Task: estimate the HSE06 result for the Y_Zr–N_O complex in baddeleyite (zirconium dioxide) (in its lowest form at each charge) (remark: the supercell may bias an open shell's anisotropy; its two charges lie on unlike sites or axes; not checked against measurements).
Answer: defect level E(+3/+1) − E_v, hydrostatic strain with ΔV/V₀ = -1.5% 1.690 eV, defect level E(+3/+1) − E_v, hydrostatic strain with ΔV/V₀ = +1.5% 1.760 eV, thermodynamic transition level ε(+3/+1) relative to the valence band maximum under -2% biaxial strain in the (001) plane 1.889 eV, thermodynamic transition level ε(+3/+1) relative to the valence band maximum under +2% biaxial strain in the (001) plane 1.645 eV, ε(+3/+1) − E_VBM under [100] uniaxial stress at -1% strain 1.740 eV and ε(+3/+1) − E_VBM under [100] uniaxial stress at +1% strain 1.702 eV

Task: estimate the r2SCAN+rVV10 result for a short-circuited IrO2(100)/Hf0.5Zr0.5O2(001)/IrO2(100) capacitor with a polar Pca2_1 film and O-terminated electrodes (8 cation planes thick, ordered alloy, rutile IrO2 strained to fit the film, abrupt single-domain model, polarization counted from cubic fluorite, with 1/2 O added and 1/2 H added for each outermost cation at its top interface, polarized toward the top interface, at the interface that the polarization points away from) (remark: not checked against measurements; the film reconstructed here).
Answer: surface density of contacts between the film's Hf and the electrode's Ir 6.3 per nm², length of the shortest contact between hafnium in the film and iridium in the electrode 3.09 angstrom and mean contact distance between the film's hafnium and the electrode's iridium atoms 3.28 angstrom

Q: What does PBEsol on HSE06 geometries give for the H_i–H_i complex in rutile titania (P42/mnm) (charge 0, spin 1, about C1 symmetry, nucleus: O with 3 Ti at 1.87 to 2.03 Å, 7.12 Å from the atom with the most spin)?
A: The ¹⁷O isotropic hyperfine coupling constant is 1.86 MHz, the axial component of the ¹⁷O hyperfine tensor, (A∥ − A_iso)/2 is -0.90 MHz and the net spin within the atom's Voronoi cell is 0.011 electrons.

Task: estimate the LAK on r2SCAN geometries result for a Ga atom (bonded to 5 O; 3.80 Å from the defect) at an O vacancy holding one H (charge +1; as H on metal; the missing O was bonded to 1 In, 1 Ga and 1 Zn; nearest metals In at 1.7 Å, Zn at 2.1 Å, Ga at 2.4 Å, In at 3.2 Å and In at 3.4 Å) in amorphous In-Ga-Zn oxide (In:Ga:Zn = 2:3:1) (remark: such values missed their lab check; a learned potential made the glass; includes a lasting rearrangement of the glass; the sign means little, as η is near 1).
Answer: ⁷¹Ga NMR quadrupolar coupling parameter C_Q 10.5 MHz

Task: estimate the rev-vdW-DF2 result for IrCl(CO)3(ads) → Ir(CO)3(ads) + Cl(ads) on Ir(111) at an O precoverage of 7.8 nm⁻² (1.03 nm² cell).
Answer: TS Ir···Cl distance (bond cleavage) 3.47 angstrom, magnitude of the imaginary vibrational wavenumber at the saddle point, slab kept rigid 44 1/cm, q_Bader(ads) at the TS -0.12 e and ZPE difference between transition state and initial state -0.02 eV

Q: What does rev-vdW-DF2 give for Al(hfac)I adsorbed on Al/Cu-terminated η2-CuAl(001) (axes b < c < a) (hfac: hexafluoroacetylacetonate)?
A: The d_max(O-C) within the adsorbate is 1.46 angstrom, the longest intra-adsorbate C-C bond length is 1.52 angstrom and the d_max(C-F) within the adsorbate is 1.39 angstrom.

Q: What does RPBE on r2SCAN geometries give for an Pt atom occupying an Ta site in amorphous Ta40W35Si25 (mean over sites) (remark: not checked against measurements; a learned potential made the glass; only 2 sites gave a value; sites were chosen for an easy hop of the host's atom)?
A: The binding energy to a neighboring Ta vacancy (positive = attractive) is 0.08 eV, the migration barrier into a neighboring Ta vacancy is 0.52 eV and the activation energy of the vacancy hop relative to that of Ta itself (difference in barriers minus vacancy binding) is -0.40 eV.

Q: What does harmonic transition-state theory on r2SCAN+rVV10//rev-vdW-DF2 give for oxygen loss from adsorbed HCOOH (HCOOH* → CHOH* + O*) on the Ru(0001) slab carrying 1.9 preadsorbed C5H4Me groups per nm² (1.59 nm² cell) (remark: the same calculation in rev-vdW-DF2 missed its lab check on clean surfaces' barriers; any barrier to entering the layer is left out)?
A: The log10 of the reactive uptake coefficient at 300 °C, excluding site blocking by the layer is -2.2.